tetragonal K2Ba2BiSb (P-4m2, No. 115), (100) in-plane biaxial strain of -0.75% by HSE06 -> calculated smallest direct gap 1.476 eV
tetragonal Ba2ScO3F (P4/nmm, No. 129) by DSH -> calculated smallest direct gap 6.840 eV